DFT results

Q: What does mTASK give for CdGaON (Pca21)?
A: The calculated mTASK lowest direct band gap minus fundamental band gap is 0.00 eV.